When AuGaSe2 (P3m1, no. 156) (under an applied pressure of 3 GPa) is calculated with GGA-PBE, the electronic density of states near the Fermi level (within about 0.2 eV) is 0.297 states/eV per atom.
We ran r²SCAN on NW (P63mc, no. 186) and found that its electronic density of states near the Fermi level (within about 0.2 eV) is 0.659 states/eV per atom and its ⟨v_F⟩ is 4.105 10⁵ m/s.
We ran AM05 on zincblende GeSn (remark: doubtful) and found that its electronic density of states near the Fermi level (within about 0.2 eV) is 0.043 states/eV per atom.
When Sn2TiTaO6 (Pmm2) (-1% biaxial strain in the (001) plane) is calculated with optB88-vdW, the electronic density of states near the Fermi level (within about 0.2 eV) is 0.370 states/eV per atom, the E(ε) − E(0) is 3.525 meV per atom and the avg. in-plane stress (+ = tension) is -1.353 GPa.
We ran GGA-PBEsol on a 2D sheet of MoReSe4 (strained +2% along both in-plane axes) and found that its electronic density of states near the Fermi level (within about 0.2 eV) is 0.500 states/eV per atom, its E(ε) − E(0) is 7.823 meV per atom and its average in-plane stress (tensile positive) is 2.039 N/m.
When GeSiW (Cmmm, no. 65) (+1.2% equibiaxial strain in (001)) is calculated with GGA-PBEsol, the electronic density of states near the Fermi level (within about 0.2 eV) is 0.220 states/eV per atom.
We ran LDA on PtTi3 (Pm-3n, no. 223) (ε_[111] = +3%, uniaxial) and found that its electronic density of states near the Fermi level (within about 0.2 eV) is 1.254 states/eV per atom.
We ran GGA-PBE on Fe2Si2Zr (I4/mmm, no. 139) (-2.4% equibiaxial strain in (001)) and found that its electronic density of states near the Fermi level (within about 0.2 eV) is 0.969 states/eV per atom, its E(ε) − E(0) is 13.19 meV per atom and its avg. in-plane stress (+ = tension) is -6.308 GPa.
We ran RPBE on AlCuFe2 (Pmmm, no. 47) and found that its electronic density of states near the Fermi level (within about 0.2 eV) is 0.499 states/eV per atom, its ⟨v_F⟩ is 3.872 10⁵ m/s, its spin polarization around the Fermi energy is -27.37 % and its maximum local spin moment is 2.264 μB.
We ran r²SCAN on CCrNTi (P4/mmm, no. 123) (ε_[100] = -3%, uniaxial) (remark: not the ground state) and found that its electronic density of states near the Fermi level (within about 0.2 eV) is 0.229 states/eV per atom, its ⟨v_F⟩ is 3.735 10⁵ m/s, its spin polarization around the Fermi energy is 51.60 % and its maximum local spin moment is 2.260 μB.
When CSiZr2 (Pmc21, no. 26) (lattice parameters set to Ti2CSi values) is calculated with r²SCAN, the electronic density of states near the Fermi level (within about 0.2 eV) is 0.135 states/eV per atom.
When AgAl4 (P-6m2) (-1% biaxial strain in the (11-20) plane) is calculated with r2SCAN+D4, the electronic density of states near the Fermi level (within about 0.2 eV) is 0.348 states/eV per atom.